Computed values

| crystal | symmetry | system | theory | result |
|---|---|---|---|---|
| antiperovskite Co3NPd | - | neutral N-site vacancy (VN), 40-atom simulation cell | PBEsol+DMFT | maximum long-time d-shell magnetic moment in the paramagnetic phase 1.358 Bohr magnetons; largest instantaneous d-electron local moment 1.822 Bohr magnetons |
| Sr2FeAlO6 | P4/mmm | - | PBEsol+DMFT | maximum long-time d-shell magnetic moment in the paramagnetic phase 3.037 Bohr magnetons; largest instantaneous d-electron local moment 3.285 Bohr magnetons |
| Zr3Rh2AuAl3 | P-62m | - | PBEsol+DMFT | maximum long-time d-shell magnetic moment in the paramagnetic phase 0.050 Bohr magnetons; largest instantaneous d-electron local moment 1.220 Bohr magnetons; quasiparticle mass enhancement factor m*/m_b 1.028 |
| Ba2O9Ti5 | P4/mmm | - | PBEsol+DMFT | maximum long-time d-shell magnetic moment in the paramagnetic phase 0.255 Bohr magnetons; largest instantaneous d-electron local moment 1.443 Bohr magnetons |
| Ca2MnGe2 | C2/m | neutral H interstitial, 30-atom cell | PBEsol+DMFT | maximum long-time d-shell magnetic moment in the paramagnetic phase 3.160 Bohr magnetons; largest instantaneous d-electron local moment 3.380 Bohr magnetons |
| Mn3N2 | P4/mmm | Fe substituting for Mn (FeMn) (5-fold site), substituted fraction x = 1/24 | PBEsol+DMFT | maximum long-time d-shell magnetic moment in the paramagnetic phase 4.218 Bohr magnetons; largest instantaneous d-electron local moment 4.320 Bohr magnetons |
| Sr3ScRhO6 | R-3c | - | PBEsol+DMFT | maximum long-time d-shell magnetic moment in the paramagnetic phase 0.032 Bohr magnetons; largest instantaneous d-electron local moment 1.054 Bohr magnetons |
| Zr2MnIr2NiAl2 | P-4m2 | neutral Al-on-Mn antisite, 32-atom cell | PBEsol+DMFT | maximum long-time d-shell magnetic moment in the paramagnetic phase 0.484 Bohr magnetons; largest instantaneous d-electron local moment 1.921 Bohr magnetons |
| FeIr2Pd | R3m | (11-20)-oriented surface, film thickness 4.0 Å | PBEsol+DMFT | maximum long-time d-shell magnetic moment in the paramagnetic phase 2.615 Bohr magnetons; largest instantaneous d-electron local moment 2.836 Bohr magnetons |
| Hf3Cr2C2N3 | R3m | O substituting for N (site 1 of 3), 1 in 12 | PBEsol+DMFT | maximum long-time d-shell magnetic moment in the paramagnetic phase 1.822 Bohr magnetons; largest instantaneous d-electron local moment 2.487 Bohr magnetons |
| Co3Mn4Ni | P4/mmm | - | PBEsol+DMFT | maximum long-time d-shell magnetic moment in the paramagnetic phase 3.460 Bohr magnetons; largest instantaneous d-electron local moment 3.635 Bohr magnetons |
| PdAgF4 | C2/m | (100) surface, 14.3 Å film | PBEsol+DMFT | maximum long-time d-shell magnetic moment in the paramagnetic phase 1.603 Bohr magnetons; largest instantaneous d-electron local moment 1.728 Bohr magnetons |
| AlFe2 | I4_1/amd | (110)-oriented surface, film thickness 3.8 Å | PBEsol+DMFT | maximum long-time d-shell magnetic moment in the paramagnetic phase 2.442 Bohr magnetons; largest instantaneous d-electron local moment 2.697 Bohr magnetons |
| Co7Ir | Fm-3m | Ni substituting for Co (NiCo) (next to 12 Co), substituted fraction x = 1/28 | PBEsol+DMFT | maximum long-time d-shell magnetic moment in the paramagnetic phase 0.859 Bohr magnetons; largest instantaneous d-electron local moment 1.663 Bohr magnetons |
| Cr3AgO8 | P-1 | neutral Cr vacancy (6-fold site), 36-atom cell | PBEsol+DMFT | maximum long-time d-shell magnetic moment in the paramagnetic phase 2.761 Bohr magnetons; largest instantaneous d-electron local moment 2.985 Bohr magnetons |
| AlAu5Mn | P4/mmm | - | PBEsol+DMFT | maximum long-time d-shell magnetic moment in the paramagnetic phase 3.924 Bohr magnetons; largest instantaneous d-electron local moment 3.994 Bohr magnetons |
| Co2Ni2Pd | I4/mmm | (001)-oriented surface, film thickness 8.8 Å | PBEsol+DMFT | maximum long-time d-shell magnetic moment in the paramagnetic phase 1.375 Bohr magnetons; largest instantaneous d-electron local moment 1.777 Bohr magnetons; quasiparticle mass enhancement factor m*/m_b 4.248 |
| CuGaO8Sn3 | Cm | neutral Cu antisite on the Sn site (CuSn) (site 1 of 2), 26-atom simulation cell | PBEsol+DMFT | maximum long-time d-shell magnetic moment in the paramagnetic phase 0.965 Bohr magnetons; largest instantaneous d-electron local moment 0.992 Bohr magnetons |
| AgCrSe3Sn | Cmcm | - | PBEsol+DMFT | maximum long-time d-shell magnetic moment in the paramagnetic phase 3.241 Bohr magnetons; largest instantaneous d-electron local moment 3.462 Bohr magnetons |
| Co2CsS2 | I4/mmm | - | PBEsol+DMFT | maximum long-time d-shell magnetic moment in the paramagnetic phase 0.498 Bohr magnetons; largest instantaneous d-electron local moment 1.536 Bohr magnetons; quasiparticle mass enhancement factor m*/m_b 1.669 |
| LaFeSi2 | Cmcm | (100) surface, 6.2 Å film | PBEsol+DMFT | maximum long-time d-shell magnetic moment in the paramagnetic phase 1.590 Bohr magnetons; largest instantaneous d-electron local moment 2.218 Bohr magnetons; quasiparticle mass enhancement factor m*/m_b 2.749 |
| Al4Co2PtRu | P4/mmm | - | PBEsol+DMFT | maximum long-time d-shell magnetic moment in the paramagnetic phase 0.226 Bohr magnetons; largest instantaneous d-electron local moment 1.360 Bohr magnetons; quasiparticle mass enhancement factor m*/m_b 1.426 |
| PdTe2 | P-3m1 | - | PBEsol+DMFT | maximum long-time d-shell magnetic moment in the paramagnetic phase 0.028 Bohr magnetons; largest instantaneous d-electron local moment 0.816 Bohr magnetons |
| STi | P-6m2 | - | PBEsol+DMFT | maximum long-time d-shell magnetic moment in the paramagnetic phase 0.063 Bohr magnetons; largest instantaneous d-electron local moment 1.581 Bohr magnetons; quasiparticle mass enhancement factor m*/m_b 1.196 |
| Cr3Si4 | I4/mmm | - | PBEsol+DMFT | maximum long-time d-shell magnetic moment in the paramagnetic phase 0.164 Bohr magnetons; largest instantaneous d-electron local moment 1.889 Bohr magnetons |
| Ir4Nb5Zn | P4/mmm | - | PBEsol+DMFT | maximum long-time d-shell magnetic moment in the paramagnetic phase 0.153 Bohr magnetons; largest instantaneous d-electron local moment 1.745 Bohr magnetons |
| CrPd6Zn | Pmmm | Pt substituting for Pd (PtPd) (next to 2 Cr, 8 Pd and 2 Zn), substituted fraction x = 1/24 | PBEsol+DMFT | maximum long-time d-shell magnetic moment in the paramagnetic phase 4.082 Bohr magnetons; largest instantaneous d-electron local moment 4.212 Bohr magnetons |
| Al5NiTi | P4/mmm | - | PBEsol+DMFT | maximum long-time d-shell magnetic moment in the paramagnetic phase 0.189 Bohr magnetons; largest instantaneous d-electron local moment 1.663 Bohr magnetons; quasiparticle mass enhancement factor m*/m_b 1.114 |
| Heusler FeCo2Ge | Fm-3m | Cd substituting for Co, 1 in 16 | PBEsol+DMFT | maximum long-time d-shell magnetic moment in the paramagnetic phase 2.560 Bohr magnetons; largest instantaneous d-electron local moment 2.749 Bohr magnetons |
| BaMnP2Se8 | P-3 | - | PBEsol+DMFT | maximum long-time d-shell magnetic moment in the paramagnetic phase 3.500 Bohr magnetons; largest instantaneous d-electron local moment 3.701 Bohr magnetons |
| Cr2ZnC | R-3m | (11-20) surface, 7.0 Å film | PBEsol+DMFT | maximum long-time d-shell magnetic moment in the paramagnetic phase 3.338 Bohr magnetons; largest instantaneous d-electron local moment 3.603 Bohr magnetons |
| Rh2ScSi | I4/mmm | (100)-oriented surface, film thickness 6.2 Å | PBEsol+DMFT | maximum long-time d-shell magnetic moment in the paramagnetic phase 0.063 Bohr magnetons; largest instantaneous d-electron local moment 1.181 Bohr magnetons; quasiparticle mass enhancement factor m*/m_b 1.062 |